Simulation summary

formula  case  theory  remark  result
N2H4* → 2 NH2* on Cp-precovered Mo(110) (1.7 Cp/nm²)  simulation cell of 1.75 nm² in the surface plane  harmonic transition-state theory on optB88-vdW//rev-vdW-DF2  the same calculation in rev-vdW-DF2 missed its lab check on clean surfaces' barriers  log10 of the forward rate coefficient in s⁻¹ at 200 °C 12.2; log10 of the forward rate coefficient in s⁻¹ at 300 °C 12.4; log10 of the forward rate coefficient in s⁻¹ at 400 °C 12.6; log10 k_b (s⁻¹ per site, unit coverages) at 300 °C -13.3
dissociation of adsorbed CH3CNHCH into adsorbed CH3CNHC and H on Ru(0001)  -  harmonic transition-state theory on rev-vdW-DF2  this method missed its lab check on barriers  log10 of the forward rate coefficient in s⁻¹ at 200 °C 9.8; log10 of the forward rate coefficient in s⁻¹ at 300 °C 10.4; log10 of the forward rate coefficient in s⁻¹ at 400 °C 10.8; log10 k_b (s⁻¹ per site, unit coverages) at 300 °C 7.1
surface reaction NH3(ads) + I(ads) → NH2(ads) + HI(ads) on Ir(111)  -  harmonic transition-state theory on RPBE//rev-vdW-DF2  no saddle, and the path may rise further  log10(k_f/s⁻¹) at 200 °C, per site at unit coverages -12.4; log10(k_f/s⁻¹) at 300 °C, per site at unit coverages -7.8; log10(k_f/s⁻¹) at 400 °C, per site at unit coverages -4.5; log10 k_b (s⁻¹ per site, unit coverages) at 300 °C 9.1
dissociation of adsorbed CH3NC into adsorbed CH2NC and H on Rh(111)  -  harmonic transition-state theory on optB88-vdW//rev-vdW-DF2  the same calculation in rev-vdW-DF2 missed its lab check on barriers  log10 of the forward rate coefficient in s⁻¹ at 200 °C 1.9; log10 of the forward rate coefficient in s⁻¹ at 300 °C 3.5; log10 of the forward rate coefficient in s⁻¹ at 400 °C 4.6; log10 k_b (s⁻¹ per site, unit coverages) at 300 °C 5.4